{"formula": "clean W(110) surface", "case": "(cyclopentadienyl)tris(dimethylamido)hafnium adsorbed on a full inhibitor layer of hexanethiol (bound by HexSH → C6H13S* + ½ H2; 6.1 per nm²), 1.48 nm² cell, gas at 10 Pa", "xc": "transition-state theory on optB88-vdW//r2SCAN+rVV10", "remark": "not checked against measurements; with estimated vibrations", "log10 of the fractional coverage of physisorbed or chemisorbed intact molecules in equilibrium with the gas at 250 °C, not counting reactions": -8.7}
{"formula": "a-HfO2 (6.7 OH/nm²)", "case": "tetrakis(dimethylamido)hafnium adsorbed on a full inhibitor layer of benzotriazole (bound by benzotriazole + OH* → C6H4N3* + H2O; 4.2 per nm²), less one molecule per cell,, 1.19 nm² cell, gas at 10 Pa", "xc": "transition-state theory on optB88-vdW//r2SCAN+rVV10", "remark": "not checked against measurements; one patch of a glass that a learned potential made; with estimated vibrations", "log10 of the fractional coverage of physisorbed or chemisorbed intact molecules in equilibrium with the gas at 250 °C, not counting reactions": -6.0}
{"formula": "bare Cu(111)", "case": "reaction Co(CO)3(NO) → Co(CO)2(NO)* + CO* at a full inhibitor layer of aniline (bound by aniline → C6H6N* + ½ H2; 5.4 per nm²), 1.48 nm² cell, gas at 10 Pa", "xc": "transition-state theory on rev-vdW-DF2//r2SCAN+rVV10", "remark": "not checked against measurements; a surface atom is drawn up, over an unknown barrier; an unconfirmed saddle; with estimated vibrations", "Arrhenius Ea of the reaction from the adsorbed state at 250 °C [eV]": 2.27, "log10 of the forward rate constant from the adsorbed state (s⁻¹) at 250 °C": -9.3, "log10 of the backward rate constant (s⁻¹) at 250 °C": 12.1, "log10 of the one-way (forward) rate per site in s⁻¹ at 250 °C, with no reverse reaction": -20.5}
{"formula": "bare TiN(100)", "case": "reaction AlHMe2 → C2H6Al* + H* (by C-H scission, on the surface's metal atoms; AlHMe2 = hydridodimethylaluminium) at a full inhibitor layer of butanethiol (bound by BuSH → C4H9S* + ½ H2; 5.6 per nm²), 1.78 nm² cell", "xc": "rev-vdW-DF2//r2SCAN+rVV10", "remark": "not checked against measurements; an unconfirmed saddle; its electronic state is in doubt; other bonds change too; the inhibitors move aside, over an unknown barrier; the reference layer relaxed to a lower form", "activation barrier relative to the adsorbed state [eV]": 2.23}
{"formula": "a-SiO2 (4.1 OH/nm²)", "case": "reaction O-H* + Ru(EtCp)2 → O-Ru(EtCp)* + EtCpH (Ru(EtCp)2 = bis(ethylcyclopentadienyl)ruthenium) at a full inhibitor layer of hexamethyldisilazane (bound by SiMe3(NHSiMe3) + H* → SiC3H9* + SiC3H11N; 2.8 per nm²), less one molecule per cell,, 1.45 nm² cell, gas at 10 Pa", "xc": "transition-state theory on HSE06-D3(BJ)//r2SCAN+rVV10", "remark": "not checked against measurements; one patch of a glass that a learned potential made; the slab has a lower form; with estimated vibrations", "log10 of the desorption rate constant of the gaseous product in s⁻¹ at 250 °C": 11.7}
{"formula": "clean Ru(0001) surface", "case": "Si(NCO)4 adsorbed on a full inhibitor layer of (dimethylamino)trimethylsilane (bound by SiMe3(NMe2) → SiC5H14N* + ½ H2; 1.9 per nm²), 1.57 nm² cell", "xc": "r2SCAN+rVV10", "remark": "not checked against measurements", "ΔE_ads for the molecularly adsorbed state (negative = stable) [eV]": -0.56}